Simulation summary

* GaN(10-10), with one OH on each top Ga and one H on each top N, after replacing 1.0 OH per nm² by Br, reaction OH(surface) + HBr(g) → Br(surface) + H2O(g), 0.99 nm² cell: RPBE//r2SCAN+rVV10 (remark: not checked against measurements) mean reaction energy (from zero up to this coverage) -0.53 eV
* In adatom on clean anatase-TiO2(101), single-adatom limit: transition-state theory on r2SCAN+rVV10 (remark: this method missed its lab check on barriers; the search for paths was incomplete; a saddle lies slightly off the traced path) rate per path of hopping in the easiest direction (25 °C) 26000 s⁻¹, rate per path of hopping in the easiest direction (100 °C) 970000 s⁻¹, rate per path of hopping in the easiest direction (250 °C) 6e+07 s⁻¹, rate per path of hopping in the easiest direction (400 °C) 6e+08 s⁻¹
* a-InGaO (In:Ga = 1:2), O atom (bonded to 3 Ga; 3.44 Å from the defect) at an O vacancy (charge 0; the missing O was bonded to 1 In and 2 Ga; nearest metals In at 1.7 Å, Ga at 1.8 Å, Ga at 2.8 Å, Ga at 3.1 Å and In at 3.3 Å): r²SCAN (remark: not checked against measurements; a learned potential made the glass; includes a lasting rearrangement of the glass; with the core hole its sign may differ) initial-state O 1s binding-energy shift (relative to its element's mean in the defect-free film) 0.29 eV, initial-state O 1s binding-energy shift (relative to the same atom without the defect) 0.26 eV
* O vacancy near the interface between amorphous Al2O3 and monolayer WSe2, Al2O3 on top, 1.7 Å into the amorphous Al2O3 from interface 1, at a site bonded to 3 Al: r2SCAN+rVV10 (remark: one site in one model; one charge is only metastable; not converged with the cell's size; a lower structure may be missing; the same calculation in HSE06 missed its lab check) transition level above valence band of monolayer WSe2 (+2/0) -0.05 eV
* Al2O3 on 4H-SiC(0001), O vacancy (charge 0; 2.9 Å into the amorphous Al2O3 from the interface at the Si face (0001) of 4H-SiC; nearest its centre are Al at 1.6 Å, Al at 1.7 Å and Al at 2.2 Å) in a stack: PBEsol on HSE06 geometries (remark: atoms' shifts narrowly missed their lab check; one small model of the interface) initial-state Al 2p binding-energy shift caused by the defect (one atom 1.6 Å from the defect's centre) -0.31 eV, initial-state Al 2p binding-energy shift caused by the defect (one atom 1.7 Å from the defect's centre) 0.09 eV, initial-state Al 2p binding-energy shift caused by the defect (one atom 2.2 Å from the defect's centre) 0.03 eV, initial-state O 1s binding-energy shift caused by the defect (one atom 2.3 Å from the defect's centre) 0.35 eV, initial-state O 1s binding-energy shift caused by the defect (one atom 2.5 Å from the defect's centre) -0.05 eV, initial-state Al 2p binding-energy shift caused by the defect (one atom 2.6 Å from the defect's centre) -0.27 eV
* diffusion of the interstitial N along the coincidence interface of tetragonal MoSi2(110) with N-terminated wurtzite AlN(000-1), matched at 4:9 surface cells, rotated by 0.1°, AlN strained by -2.8% and -3.1%: RPBE (remark: the same calculation in r2SCAN missed its lab check; an idealized interface) migration barrier (along [-111]) 1.26 eV, migration barrier (in the plane, perpendicular to [-111]) 1.26 eV, migration barrier in the easiest direction minus the bulk's 0.39 eV, migration barrier in the easiest direction minus the bulk's, plus the segregation energy -3.04 eV
* short-circuited metal-ferroelectric-metal capacitor with (001)-oriented Pca21 ZrO2 and CoAl(110) electrodes, 8 cation planes thick, CsCl-type CoAl strained to fit the film, abrupt single-domain model, polarization counted from cubic fluorite, polarized from bottom to top, with one O moved from the film's outermost layer into the electrode at the top interface, one per 80 Å², neutral cell: PBEsol on r2SCAN+rVV10 geometries (remark: the same calculation in r2SCAN+rVV10 missed its lab check; the electrode is strained by up to 6.5%) energy to move that O into the electrode 2.46 eV
* HCOOH(ads) → HCOO(ads) + H(ads) on Mo(110) at a C6H6 precoverage of 1.7 nm⁻², 1.75 nm² cell: harmonic transition-state theory on r2SCAN+rVV10//rev-vdW-DF2 (remark: the same calculation in rev-vdW-DF2 missed its lab check on clean surfaces' barriers; any barrier to entering the layer is left out) log10 of the reaction probability per collision from the gas (300 °C, if the layer doesn't block it) 0.0
* short-circuited metal-ferroelectric-metal capacitor with (001)-oriented Pca21 Hf0.5Zr0.5O2 and RuAl(110) electrodes, 8 cation planes thick, ordered alloy, CsCl-type RuAl strained to fit the film, abrupt single-domain model, polarization counted from cubic fluorite, with 1/2 O removed and 1/2 F added for each outermost cation at its top interface, polarized away from the top interface, planes counted from the interface that the polarization points away from: r2SCAN+rVV10 (remark: not checked against measurements) mean cation Bader charge in cation plane 1 2.49 e, mean cation Bader charge in cation plane 2 2.67 e, mean cation Bader charge in cation plane 3 2.67 e, mean cation Bader charge in cation plane 4 2.67 e, mean cation Bader charge in cation plane 5 2.67 e, mean cation Bader charge in cation plane 6 2.67 e
* AlN (aluminum nitride), (Li_Al–Ti_Al) defect complex, charge +1, spin 1, about C1 symmetry, nucleus: Al with 4 N at 1.86 to 1.89 Å, 1.89 Å from the atom with the most spin: r2SCAN on HSE06 geometries (remark: the ground state is unsure; the sign means little, as η is near 1) quadrupole coupling eQVzz/h of ²⁷Al -3.62 MHz
* β-Si3N4(0001) with 6.0 NH2 and 6.0 NH per nm², band of the symmetric N-H stretch of NH2 bonded to Hf (one mode per cell) at the reacting site before the step N-Hf(NH2)(NMe2)2* + NH3 → N-Hf(NH2)2(NMe2)* + HNMe2 (earlier: Hf(NMe2)4 binds at N-H and loses NMe2 as HNMe2, then NH3 replaces the grafted group's NMe2 with NH2, releasing HNMe2), 1.5 nm² cell: r2SCAN+rVV10 mean length of the stretching bonds 1.014 Å, Cartesian force constant between the bond's two atoms (along the bond) 41.1 eV/Å²
* Zn on Al's site near the interface of amorphous Al2O3 on amorphous InGa3Zn2O8, 0.2 Å into the amorphous Al2O3 from interface 2, at a site bonded to 4 O: r²SCAN (remark: one site in one model; a metastable level in HSE06; the glass itself may hold the carrier; involves a charge at which the stack's own anions bond to each other; the same calculation in HSE06 missed its lab check) transition level above valence band of amorphous InGa3Zn2O8 (+1/0) 0.35 eV